| compound | symmetry | case | functional | remark | result |
|---|---|---|---|---|---|
| Ga6AlBAs8 | No. 6 | neutral interstitial hydrogen (H_i), 32 atoms per supercell, pure elements as reference | GGA-PBEsol | - | formation energy 0.18 eV |
| niobium tungsten carbide Nb5WC3 | No. 156 | neutral interstitial carbon (C_i), 36 atoms per supercell, pure elements as reference | HSE | doubtful: it includes the strain energy of another functional's geometry | formation energy -1.01 eV |
| B2 NpTe | - | - | GGA-PBEsol | - | average volume per atom 25.2 A^3/atom |
| ordered CaS0.8Se0.2 | No. 12 | - | HSE | - | calculated minimum direct band gap 3.747 eV |